Simulation summary

With DD-r²SCANH, we obtain for a neutral F vacancy (site 5 of 6) in CaTl2HgF6 (P1) (30-atom cell) (remark: doubtful) a computed largest E_g near the Fermi energy of 2.607 eV.

With r2SCAN, we obtain for the (010) surface of Pd2Ni3GeSi3 (Amm2) (16.1 Å film) a WF of 4.8 eV.

With r2SCAN, we obtain for tetragonal Ti₂CaSrO₆ (I-42m) a volume per atom of 12 Å³ per atom.

With MGGAC, we obtain for the (11-20) surface of PtPd2Au (C2/m) (8.3 Å film) a WF of 5.0 eV.